compound	space group	case	expt.	theory	remark	result
TiAu2 intermetallic	P4/nmm	-	-	DFT (PBEsol)	-	bulk modulus 164 GPa
niobium silver carbide Nb2AgC	P63/mmc	-	-	TPSS	-	average DOS within approximately ±0.2 eV of the Fermi level 0.571 states/eV per atom
copper indium sulfide (CuInS2)	P3m1	-	CuInS2 (chalcopyrite, I-42d): band gap 1.53 eV	WC	-	computed bandgap energy 0.00 eV
strontium zinc cadmium fluoride SrZnCdF6	P312	-	-	optB88-vdW	-	volume 15.6 Å³/atom
YSc2AlN4	Pm	-	-	HSE06+BSE	-	589 nm refractive index with excitonic contributions included 2.658
TaNb2V3Mn6 intermetallic	Cmmm	-	-	r2SCAN meta-GGA	-	enthalpy of formation -0.05 eV atom⁻¹
TaRbOIBr3	P1	-	-	rVV10	doubtful	electron effective mass 1.54 m₀
GeSi7C2	R3m	-2% biaxial strain in the (0001) plane	-	HSE06 hybrid DFT	-	volume 15.8 Å³/atom